First-principles data

[r²SCAN] Ge₅SSe₃Te in I4mm: formation energy from the elements = -0.10 eV atom⁻¹
[LDA] Al2BP3 in I-4m2 (remark: doubtful: it includes the strain energy of another functional's geometry): formation energy from the elements = -0.33 eV atom⁻¹